Simulation summary

α-cristobalite SiO2(101) surface with 4.9 single silanol groups per nm², band of the Mo-O stretch of O bonded to Mo (the higher in wavenumber of 2 such; one mode per cell) at the reacting site after the step O-SiMe3* + MoO2Cl2 → O-MoO2Cl* + SiMe3Cl (earlier: SiMe3(NMe2) binds at O-H and loses NMe2 as HNMe2), computational cell 1.6 nm² in area by rev-vdW-DF2 (remark: such values missed their lab check in r2SCAN+rVV10; the product may have lower forms) → harmonic normal-mode frequency 987 cm⁻¹
bare MgO(100) surface with no adsorbates, band of the umbrella of CH3 bonded to N (mixed with the antisymmetric deformation of CH3 bonded to Si; 2 modes per cell) at the reacting site after the step SiMe3(NMe2) → SiMe3* + NMe2*, computational cell 1.4 nm² in area by r2SCAN+rVV10 (remark: such values missed their lab check in r2SCAN+rVV10; the product may have lower forms) → intensity-weighted centroid of the harmonic frequencies 1424 cm⁻¹, harmonic freq. (deuterated, H → D) 1134 cm⁻¹